Computed values

r2SCAN predicts that trigonal CaInSnH (P3m1) has a ΔH_f of -0.4 eV atom⁻¹. PBEsol predicts that triclinic Sn3GeS8 (P1) has a ΔH_f of -0.3 eV atom⁻¹. HSE06 predicts that tetragonal La3Al (I4/mmm) (remark: doubtful: it includes the strain energy of another functional's geometry) has a ΔH_f of -0.2 eV atom⁻¹. HSE06 gives tetragonal Au2AgSn (P4/mmm) (remark: doubtful: it includes the strain energy of another functional's geometry) a ΔH_f of -0.1 eV atom⁻¹.